With r2SCAN+rVV10, we obtain for a surface Cu atom (bonded to 9 Cu, and to Al of the adsorbate; level with the adsorbate-free surface's top heavy atom; one of 3 alike) beside intact adsorbed AlMe on pristine Cu(111) (adsorbate coverage of 1.14 per nm²) a min. Cu-Cu bond distance of 2.48 Å, an upper end of the Cu–Cu bond-length range of 2.56 Å and a Cu–Al bond length to the adsorbate of 2.40 Å. With r2SCAN on r2SCAN+rVV10 geometries, we obtain for a free-standing (101) film of 6 cation layers cut from tetragonal (P42/nmc) ZrO2 (indexed on a 3.6 × 3.6 × 5.2 Å cell, with 2 H2O taken up on each face, doped with 1 Sr for Zr and 1 O vacancy per 45 Å² cell, dopants in the second cation layer) (remark: the same calculation in r2SCAN+rVV10 missed its lab check; includes a lasting rearrangement of the host; includes a rearrangement of a face with the dopants in the middle) a segregation energy from the film center, negative if favorable of -0.652 eV per Sr.